First-principles data

1. Au₃Ba₂Ga₃SrZn₆ in Fmm2, #42: HSE06 near-Fermi-level density of states (DOS, window half-width ≈ 0.4 eV) 0.405 states/eV per atom
2. Fe2PtPd in P4/mmm, (110) surface, 7.6 Å film: r2SCAN (remark: doubtful: it includes the strain energy of another functional's geometry) γ_surf 2.11 J/m^2